First-principles data

| compound | system | functional | remark | highest zone-center phonon frequency [cm⁻¹] |
|---|---|---|---|---|
| CaC2-type YC2 | +1% (001) biaxial strain | HSE06 | without LO-TO splitting | 1722 |